DFT results

* trigonal In2GaAl3N6 (space group #156): SOGGA hole mass (harmonic mean over directions) 0.621 m_e
* rhombohedral Sn3NO4F3 (space group #146): B1WC calculated smallest direct gap 2.813 eV
* tetragonal Au2ZnSiTe4 (space group #82): optB88-vdW volume 30.7 Å³/atom
* tetragonal Cu3Zn (space group #139): DFT (r2SCAN) resistivity at 300 K 2.8 μΩ cm
* Hf3TaO (space group Pm-3m): PET-OMat-S (machine-learned potential) volume 17.5 Å³/atom
* CoPtSi2 (space group Pmn21): DFT (r2SCAN) calculated band gap 0.00 eV
* cubic Ti3PbB (space group #221), in the Ti3GaB lattice: DFT (r2SCAN) lowest optical phonon at the zone centre (negative if imaginary) 149.9 cm⁻¹
* tetragonal Pd7In (space group #139), +3% strain applied along the [100] axis: DFT (LDA) density of states within about 0.2 eV of the Fermi level 1.300 states/eV per atom